Relaxed structures from a DFT study of Y on Ir's site at the 1/2⟨110⟩ 60° dislocation in Ir (Fm-3m)

They can include metastable forms and reference structures, such as a clean host or a free molecule. Learned potentials proposed many of the starting structures, and made any amorphous part.

The defect in the dipole's cell (Ir629Y), relaxed in PBEsol with the first 423 atoms held:
630
Lattice="41.2196 0 -0.6772 1.2199 26.5685 0.7014 0 0 8.1259" pbc="T T T"
Ir 24.336 1.26 -0.314
Ir 35.643 3.057 -0.193
Ir 30.854 3.17 -0.224
Ir 26.027 3.374 -0.24
Ir 32.51 5.323 -0.163
Ir 27.737 5.492 -0.171
Ir 22.82 5.698 -0.175
Ir 40.429 3.069 -0.131
Ir 37.247 5.254 -0.142
Ir 34.148 7.5 -0.118
Ir 38.822 7.468 -0.115
Ir 29.502 7.641 -0.119
Ir 24.94 7.872 -0.109
Ir 20.484 8.04 -0.073
Ir 26.536 10.019 -0.053
Ir 16.011 7.983 0.024
Ir 21.998 10.23 -0.01
Ir 23.564 12.403 0.025
Ir 17.475 10.246 0.074
Ir 19.005 12.484 0.07
Ir 15.953 14.682 0.139
Ir 20.551 14.695 0.09
Ir 22.118 16.889 0.12
Ir 12.946 10.178 0.213
Ir 14.444 12.432 0.158
Ir 11.351 14.57 0.23
Ir 23.715 19.074 0.159
Ir 11.497 7.925 0.259
Ir 9.859 12.287 0.304
Ir 23.893 25.694 0.313
Ir 8.376 9.992 0.387
Ir 5.27 12.09 0.448
Ir 6.76 14.384 0.36
Ir 2.274 7.549 0.544
Ir 6.922 7.704 0.468
Ir 3.773 9.811 0.503
Ir 2.463 0.949 0.604
Ir 3.997 3.19 0.607
Ir 0.762 5.301 0.563
Ir 5.506 5.436 0.586
Ir 7.292 1.122 0.678
Ir 8.803 3.365 0.669
Ir 10.305 5.602 0.677
Ir 12.145 1.304 0.775
Ir 17.028 1.386 0.948
Ir 13.699 3.519 0.879
Ir 21.9 1.357 1.022
Ir 18.641 3.585 1.041
Ir 26.766 1.15 1.052
Ir 33.252 3.097 1.143
Ir 28.447 3.265 1.122
Ir 23.597 3.489 1.104
Ir 15.245 5.711 1.092
Ir 38.034 3.048 1.187
Ir 34.88 5.274 1.2
Ir 39.614 5.263 1.228
Ir 30.131 5.398 1.186
Ir 25.317 5.599 1.183
Ir 20.22 5.746 1.175
Ir 36.484 7.469 1.239
Ir 41.159 7.496 1.235
Ir 31.819 7.558 1.235
Ir 27.206 7.746 1.238
Ir 18.258 8.008 1.315
Ir 22.705 7.995 1.259
Ir 28.818 9.905 1.289
Ir 24.265 10.141 1.319
Ir 19.733 10.259 1.379
Ir 25.842 12.299 1.363
Ir 21.284 12.469 1.398
Ir 22.851 14.649 1.43
Ir 5.482 23.209 1.39
Ir 6.988 25.452 1.382
Ir 13.752 7.978 1.495
Ir 15.216 10.219 1.49
Ir 16.726 12.467 1.462
Ir 13.652 14.636 1.533
Ir 18.251 14.704 1.465
Ir 15.171 16.891 1.512
Ir 19.802 16.921 1.481
Ir 12.038 19.034 1.535
Ir 16.707 19.131 1.51
Ir 21.382 19.122 1.511
Ir 8.789 21.141 1.481
Ir 13.537 21.285 1.504
Ir 18.272 21.353 1.531
Ir 10.291 23.387 1.456
Ir 15.081 23.522 1.514
Ir 11.82 25.629 1.454
Ir 12.154 12.372 1.579
Ir 9.054 14.484 1.645
Ir 10.546 16.768 1.584
Ir 7.398 18.868 1.626
Ir 23.007 21.306 1.554
Ir 24.653 23.467 1.613
Ir 19.867 23.557 1.579
Ir 16.652 25.742 1.564
Ir 21.483 25.749 1.647
Ir 9.222 7.81 1.74
Ir 10.664 10.097 1.656
Ir 7.565 12.187 1.735
Ir 5.95 16.577 1.71
Ir 26.309 25.604 1.682
Ir 6.079 9.893 1.807
Ir 4.466 14.286 1.794
Ir 0.049 0.886 1.904
Ir 1.602 3.119 1.934
Ir 3.131 5.362 1.928
Ir 4.603 7.618 1.871
Ir 1.461 9.747 1.895
Ir 2.972 12.011 1.86
Ir 4.875 1.031 1.997
Ir 6.399 3.274 1.99
Ir 7.892 5.521 1.958
Ir 9.719 1.218 2.072
Ir 11.224 3.461 2.081
Ir 14.583 1.353 2.225
Ir 19.468 1.397 2.347
Ir 16.165 3.555 2.34
Ir 12.782 5.647 2.277
Ir 24.336 1.26 2.395
Ir 21.138 3.581 2.435
Ir 35.643 3.057 2.515
Ir 30.854 3.17 2.485
Ir 26.027 3.374 2.469
Ir 32.51 5.323 2.546
Ir 27.737 5.492 2.538
Ir 17.706 5.741 2.507
Ir 22.82 5.698 2.534
Ir 40.429 3.069 2.577
Ir 37.247 5.254 2.567
Ir 34.148 7.5 2.59
Ir 38.822 7.468 2.594
Ir 29.502 7.641 2.589
Ir 24.94 7.872 2.6
Ir 20.484 8.04 2.636
Ir 16.011 7.983 2.732
Ir 26.536 10.019 2.656
Ir 21.998 10.23 2.698
Ir 23.564 12.403 2.733
Ir 4.559 25.355 2.693
Ir 17.475 10.246 2.783
Ir 19.005 12.484 2.778
Ir 15.953 14.682 2.848
Ir 20.551 14.695 2.799
Ir 17.486 16.921 2.847
Ir 22.118 16.889 2.828
Ir 6.395 21.055 2.807
Ir 11.166 21.22 2.848
Ir 7.888 23.301 2.78
Ir 12.688 23.464 2.837
Ir 9.407 25.544 2.772
Ir 12.946 10.178 2.922
Ir 14.444 12.432 2.867
Ir 11.351 14.57 2.938
Ir 12.857 16.839 2.896
Ir 9.711 18.96 2.923
Ir 14.371 19.093 2.871
Ir 19.045 19.142 2.863
Ir 23.715 19.074 2.867
Ir 15.905 21.333 2.87
Ir 20.639 21.343 2.898
Ir 17.475 23.554 2.904
Ir 14.233 25.7 2.857
Ir 11.497 7.925 2.968
Ir 9.859 12.287 3.013
Ir 8.244 16.68 2.993
Ir 22.258 23.529 2.953
Ir 23.893 25.694 3.022
Ir 19.07 25.762 2.969
Ir 8.376 9.992 3.096
Ir 6.76 14.384 3.069
Ir 5.106 18.754 3.079
Ir 6.922 7.704 3.177
Ir 3.773 9.811 3.212
Ir 5.27 12.09 3.156
Ir 2.463 0.949 3.312
Ir 3.997 3.19 3.316
Ir 0.762 5.301 3.272
Ir 5.506 5.436 3.295
Ir 2.274 7.549 3.253
Ir 7.292 1.122 3.386
Ir 8.803 3.365 3.377
Ir 10.305 5.602 3.386
Ir 12.145 1.304 3.484
Ir 13.699 3.519 3.587
Ir 17.028 1.386 3.657
Ir 21.9 1.357 3.731
Ir 18.641 3.585 3.749
Ir 26.766 1.15 3.761
Ir 28.447 3.265 3.831
Ir 23.597 3.489 3.813
Ir 15.245 5.711 3.801
Ir 38.034 3.048 3.895
Ir 33.252 3.097 3.852
Ir 34.88 5.274 3.908
Ir 39.614 5.263 3.937
Ir 30.131 5.398 3.894
Ir 25.317 5.599 3.892
Ir 20.22 5.746 3.883
Ir 36.484 7.469 3.947
Ir 41.159 7.496 3.944
Ir 31.819 7.558 3.943
Ir 27.206 7.746 3.947
Ir 18.258 8.008 4.023
Ir 22.705 7.995 3.968
Ir 28.818 9.905 3.998
Ir 24.265 10.141 4.028
Ir 19.733 10.259 4.088
Ir 25.842 12.299 4.071
Ir 21.284 12.469 4.106
Ir 22.851 14.649 4.139
Ir 5.482 23.209 4.098
Ir 6.988 25.452 4.091
Ir 13.752 7.978 4.203
Ir 15.216 10.219 4.199
Ir 16.726 12.467 4.17
Ir 13.652 14.636 4.241
Ir 18.251 14.704 4.174
Ir 15.171 16.891 4.221
Ir 19.802 16.921 4.19
Ir 12.038 19.034 4.244
Ir 16.707 19.132 4.218
Ir 21.382 19.122 4.219
Ir 8.789 21.141 4.19
Ir 13.537 21.285 4.213
Ir 18.272 21.353 4.239
Ir 10.291 23.387 4.164
Ir 15.081 23.522 4.222
Ir 11.82 25.629 4.163
Ir 12.154 12.372 4.288
Ir 10.546 16.768 4.292
Ir 7.398 18.868 4.335
Ir 23.007 21.306 4.263
Ir 24.653 23.467 4.322
Ir 19.867 23.557 4.287
Ir 16.652 25.742 4.273
Ir 9.222 7.81 4.449
Ir 10.664 10.097 4.365
Ir 7.565 12.187 4.444
Ir 9.054 14.484 4.353
Ir 5.95 16.577 4.419
Ir 26.309 25.604 4.39
Ir 21.483 25.749 4.355
Ir 6.079 9.893 4.516
Ir 4.466 14.286 4.503
Ir 0.049 0.886 4.613
Ir 1.602 3.119 4.642
Ir 3.131 5.362 4.637
Ir 4.603 7.618 4.579
Ir 1.461 9.747 4.604
Ir 2.972 12.011 4.569
Ir 4.875 1.031 4.705
Ir 6.399 3.274 4.699
Ir 7.892 5.521 4.667
Ir 9.719 1.218 4.78
Ir 11.224 3.461 4.79
Ir 14.583 1.353 4.933
Ir 16.165 3.555 5.048
Ir 12.782 5.647 4.985
Ir 24.336 1.26 5.103
Ir 19.468 1.397 5.056
Ir 21.138 3.581 5.144
Ir 35.643 3.057 5.224
Ir 30.854 3.17 5.194
Ir 26.027 3.374 5.178
Ir 27.737 5.492 5.246
Ir 17.706 5.741 5.216
Ir 22.82 5.698 5.243
Ir 40.429 3.069 5.286
Ir 32.51 5.323 5.254
Ir 37.247 5.254 5.275
Ir 34.148 7.5 5.299
Ir 38.822 7.468 5.302
Ir 29.502 7.641 5.298
Ir 24.94 7.872 5.308
Ir 20.484 8.04 5.344
Ir 16.011 7.983 5.441
Ir 26.536 10.019 5.365
Ir 21.998 10.23 5.407
Ir 23.564 12.403 5.442
Ir 4.559 25.355 5.402
Ir 17.475 10.246 5.492
Ir 19.005 12.484 5.487
Ir 20.551 14.695 5.508
Ir 22.118 16.889 5.537
Ir 6.395 21.055 5.516
Ir 7.888 23.301 5.489
Ir 12.688 23.464 5.546
Ir 9.407 25.544 5.481
Ir 12.946 10.178 5.63
Ir 14.444 12.432 5.576
Ir 11.351 14.57 5.647
Ir 15.953 14.682 5.556
Ir 12.857 16.839 5.605
Ir 17.486 16.921 5.556
Ir 9.711 18.96 5.631
Ir 14.371 19.093 5.58
Ir 19.045 19.142 5.572
Ir 23.715 19.074 5.576
Ir 11.166 21.22 5.557
Ir 15.905 21.333 5.579
Ir 20.639 21.343 5.607
Ir 17.475 23.554 5.613
Ir 14.233 25.7 5.565
Ir 11.497 7.925 5.676
Ir 9.859 12.287 5.722
Ir 8.244 16.68 5.702
Ir 22.258 23.529 5.662
Ir 23.893 25.694 5.73
Ir 19.07 25.762 5.678
Ir 8.376 9.992 5.804
Ir 6.76 14.384 5.778
Ir 5.106 18.754 5.788
Ir 6.922 7.704 5.885
Ir 3.773 9.811 5.921
Ir 5.27 12.09 5.865
Ir 2.463 0.949 6.021
Ir 3.997 3.19 6.024
Ir 0.762 5.301 5.981
Ir 5.506 5.436 6.003
Ir 2.274 7.549 5.961
Ir 7.292 1.122 6.095
Ir 8.803 3.365 6.086
Ir 10.305 5.602 6.094
Ir 12.145 1.304 6.192
Ir 13.699 3.519 6.296
Ir 17.028 1.386 6.366
Ir 21.9 1.357 6.439
Ir 26.766 1.15 6.47
Ir 28.447 3.265 6.539
Ir 23.597 3.489 6.521
Ir 18.641 3.585 6.458
Ir 15.245 5.711 6.509
Ir 38.034 3.048 6.604
Ir 33.252 3.097 6.561
Ir 34.88 5.274 6.617
Ir 39.614 5.263 6.645
Ir 30.131 5.398 6.603
Ir 25.317 5.599 6.6
Ir 20.22 5.746 6.592
Ir 36.484 7.469 6.656
Ir 41.159 7.496 6.652
Ir 31.819 7.558 6.652
Ir 27.206 7.746 6.655
Ir 18.258 8.008 6.732
Ir 22.705 7.995 6.677
Ir 28.818 9.905 6.707
Ir 24.265 10.141 6.737
Ir 19.733 10.259 6.796
Ir 25.842 12.299 6.78
Ir 21.284 12.469 6.815
Ir 22.851 14.649 6.848
Ir 5.482 23.209 6.807
Ir 6.988 25.452 6.799
Ir 13.752 7.978 6.912
Ir 15.216 10.219 6.908
Ir 16.726 12.467 6.879
Ir 18.251 14.704 6.882
Ir 15.171 16.891 6.929
Ir 19.802 16.921 6.899
Ir 16.707 19.132 6.927
Ir 21.382 19.122 6.928
Ir 8.789 21.141 6.899
Ir 13.537 21.285 6.922
Ir 18.272 21.353 6.948
Ir 10.291 23.387 6.873
Ir 15.081 23.522 6.931
Ir 11.82 25.629 6.871
Ir 12.154 12.372 6.997
Ir 13.652 14.636 6.95
Ir 10.546 16.768 7.001
Ir 7.398 18.868 7.043
Ir 12.038 19.034 6.952
Ir 23.007 21.306 6.971
Ir 24.653 23.467 7.03
Ir 19.867 23.557 6.996
Ir 16.652 25.742 6.982
Ir 10.664 10.097 7.074
Ir 9.054 14.484 7.062
Ir 5.95 16.577 7.128
Ir 26.309 25.604 7.099
Ir 21.483 25.749 7.064
Ir 9.222 7.81 7.158
Ir 6.079 9.893 7.224
Ir 7.565 12.187 7.153
Ir 4.466 14.286 7.211
Ir 0.049 0.886 7.322
Ir 3.131 5.362 7.346
Ir 4.603 7.618 7.288
Ir 1.461 9.747 7.313
Ir 2.972 12.011 7.277
Ir 4.875 1.031 7.414
Ir 1.602 3.119 7.351
Ir 6.399 3.274 7.407
Ir 7.892 5.521 7.376
Ir 9.719 1.218 7.489
Ir 11.224 3.461 7.498
Ir 14.583 1.353 7.642
Ir 12.782 5.647 7.694
Ir 19.468 1.397 7.765
Ir 16.165 3.555 7.757
Ir 21.138 3.581 7.852
Ir 17.706 5.741 7.925
Ir 4.559 25.355 8.11
Ir 6.395 21.055 8.225
Ir 7.888 23.301 8.198
Ir 9.407 25.544 8.19
Ir 12.857 16.839 8.313
Ir 17.486 16.921 8.265
Ir 9.711 18.96 8.34
Ir 14.371 19.093 8.289
Ir 19.045 19.142 8.28
Ir 11.166 21.22 8.266
Ir 15.905 21.333 8.287
Ir 20.639 21.343 8.316
Ir 12.688 23.464 8.254
Ir 17.475 23.554 8.321
Ir 14.233 25.7 8.274
Ir 8.244 16.68 8.411
Ir 22.258 23.529 8.371
Ir 19.07 25.762 8.387
Ir 5.106 18.754 8.497
Ir 34.022 0.878 -0.26
Ir 29.188 1.041 -0.292
Ir 38.859 0.863 -0.189
Ir 35.734 9.693 -0.085
Ir 40.366 9.699 -0.111
Ir 31.113 9.806 -0.073
Ir 37.292 11.898 -0.063
Ir 38.823 14.128 -0.054
Ir 40.341 16.375 -0.072
Ir 41.813 18.624 -0.056
Ir 32.693 11.975 -0.035
Ir 28.115 12.176 -0.008
Ir 34.265 14.159 -0.002
Ir 29.699 14.338 0.033
Ir 35.822 16.35 0.02
Ir 37.363 18.536 0.041
Ir 25.143 14.568 0.063
Ir 31.272 16.485 0.079
Ir 26.721 16.736 0.107
Ir 32.805 18.603 0.082
Ir 35.302 21.039 0.114
Ir 28.325 18.899 0.162
Ir 30.187 21.04 0.211
Ir 25.382 21.24 0.206
Ir 40.247 20.88 0.262
Ir 31.899 23.15 0.296
Ir 27.056 23.378 0.269
Ir 28.732 25.495 0.34
Ir 3.665 16.476 0.446
Ir 36.923 23.068 0.364
Ir 38.488 25.236 0.431
Ir 33.591 25.299 0.371
Ir 2.173 14.209 0.516
Ir 41.782 23.074 0.465
Ir 0.671 11.949 0.553
Ir 31.606 0.948 1.074
Ir 36.439 0.853 1.121
Ir 33.421 9.735 1.275
Ir 38.051 9.679 1.259
Ir 34.991 11.929 1.308
Ir 39.591 11.911 1.264
Ir 30.4 12.071 1.333
Ir 36.545 14.125 1.332
Ir 41.104 14.156 1.255
Ir 38.072 16.358 1.344
Ir 3.974 20.984 1.343
Ir 2.135 25.278 1.272
Ir 31.972 14.204 1.373
Ir 27.426 14.463 1.405
Ir 33.54 16.367 1.407
Ir 29.006 16.624 1.449
Ir 39.551 18.634 1.4
Ir 24.424 16.827 1.468
Ir 30.612 18.775 1.504
Y 35.064 18.78 1.476
Ir 26.03 18.999 1.513
Ir 37.71 20.84 1.582
Ir 32.692 20.908 1.564
Ir 27.768 21.15 1.565
Ir 29.47 23.267 1.632
Ir 39.328 23.038 1.74
Ir 34.351 23.064 1.65
Ir 36.037 25.231 1.749
Ir 31.158 25.385 1.704
Ir 40.915 25.243 1.847
Ir 1.387 16.407 1.885
Ir 2.84 18.653 1.852
Ir 34.022 0.879 2.449
Ir 29.189 1.041 2.416
Ir 1.475 20.935 2.424
Ir 38.858 0.863 2.52
Ir 35.734 9.693 2.622
Ir 40.367 9.699 2.597
Ir 31.112 9.805 2.636
Ir 37.293 11.895 2.641
Ir 40.341 16.373 2.634
Ir 41.815 18.618 2.642
Ir 32.692 11.972 2.678
Ir 28.115 12.176 2.701
Ir 38.823 14.125 2.657
Ir 34.264 14.158 2.712
Ir 29.701 14.34 2.744
Ir 35.819 16.342 2.739
Ir 3.046 23.114 2.666
Ir 25.143 14.568 2.772
Ir 31.275 16.49 2.785
Ir 26.721 16.736 2.815
Ir 37.355 18.538 2.824
Ir 32.795 18.621 2.906
Ir 28.326 18.897 2.862
Ir 30.189 21.04 2.92
Ir 25.381 21.24 2.915
Ir 40.251 20.88 2.984
Ir 35.291 21.024 3.048
Ir 31.903 23.153 2.991
Ir 27.055 23.378 2.978
Ir 28.732 25.495 3.047
Ir 36.913 23.06 3.061
Ir 38.488 25.237 3.142
Ir 33.593 25.3 3.068
Ir 2.173 14.209 3.225
Ir 3.666 16.475 3.154
Ir 41.784 23.073 3.176
Ir 0.672 11.949 3.26
Ir 36.437 0.852 3.831
Ir 31.603 0.954 3.782
Ir 33.42 9.733 3.984
Ir 38.05 9.681 3.969
Ir 34.99 11.915 4.015
Ir 39.593 11.905 3.971
Ir 30.4 12.069 4.043
Ir 36.548 14.103 4.047
Ir 41.106 14.156 3.961
Ir 2.135 25.278 3.981
Ir 31.984 14.234 4.081
Ir 27.426 14.461 4.113
Ir 38.085 16.334 4.057
Ir 33.561 16.415 4.109
Ir 39.579 18.611 4.107
Ir 3.976 20.985 4.052
Ir 29.003 16.62 4.158
Ir 24.424 16.827 4.177
Ir 35.079 18.602 4.215
Ir 30.57 18.775 4.231
Ir 26.03 18.999 4.223
Ir 32.68 20.947 4.266
Ir 37.778 20.857 4.284
Ir 27.772 21.15 4.271
Ir 29.475 23.27 4.34
Ir 34.312 23.111 4.382
Ir 31.159 25.387 4.411
Ir 39.32 23.045 4.451
Ir 36.035 25.23 4.457
Ir 1.389 16.407 4.594
Ir 2.843 18.652 4.559
Ir 40.913 25.242 4.556
Ir 29.188 1.039 5.125
Ir 1.494 20.937 5.134
Ir 34.02 0.882 5.158
Ir 38.85 0.856 5.227
Ir 35.734 9.688 5.332
Ir 40.367 9.7 5.306
Ir 31.113 9.806 5.344
Ir 40.349 16.363 5.343
Ir 37.29 11.905 5.351
Ir 32.693 11.981 5.384
Ir 28.116 12.179 5.41
Ir 38.832 14.115 5.364
Ir 34.264 14.155 5.419
Ir 35.82 16.348 5.443
Ir 41.805 18.628 5.362
Ir 3.053 23.118 5.374
Ir 29.706 14.344 5.452
Ir 25.142 14.568 5.481
Ir 31.282 16.501 5.495
Ir 26.718 16.738 5.524
Ir 37.319 18.58 5.505
Ir 32.843 18.656 5.556
Ir 28.33 18.899 5.576
Ir 35.152 20.896 5.642
Ir 30.184 21.046 5.629
Ir 25.384 21.241 5.624
Ir 40.243 20.89 5.685
Ir 31.887 23.159 5.705
Ir 27.057 23.379 5.686
Ir 36.826 23.028 5.766
Ir 38.464 25.218 5.848
Ir 33.587 25.307 5.779
Ir 28.731 25.496 5.756
Ir 2.173 14.209 5.933
Ir 3.665 16.475 5.863
Ir 41.791 23.073 5.884
Ir 0.671 11.951 5.97
Ir 36.436 0.852 6.539
Ir 31.604 0.953 6.493
Ir 33.42 9.733 6.692
Ir 38.05 9.682 6.675
Ir 34.99 11.917 6.726
Ir 39.593 11.905 6.683
Ir 30.399 12.068 6.75
Ir 36.549 14.104 6.739
Ir 41.105 14.155 6.675
Ir 38.086 16.34 6.746
Ir 2.136 25.279 6.689
Ir 31.983 14.234 6.792
Ir 27.425 14.46 6.821
Ir 33.556 16.414 6.838
Ir 39.58 18.61 6.786
Ir 3.968 20.986 6.758
Ir 29.001 16.618 6.866
Ir 24.424 16.827 6.886
Ir 35.085 18.569 6.854
Ir 30.572 18.772 6.914
Ir 26.029 18.999 6.93
Ir 32.668 20.943 6.995
Ir 37.776 20.863 7.013
Ir 27.771 21.151 6.984
Ir 29.474 23.27 7.049
Ir 34.288 23.12 7.064
Ir 31.158 25.386 7.123
Ir 39.335 23.046 7.156
Ir 36.028 25.225 7.167
Ir 1.389 16.408 7.304
Ir 2.845 18.65 7.264
Ir 40.917 25.245 7.263
Ir 1.491 20.937 7.847
Ir 3.052 23.116 8.084
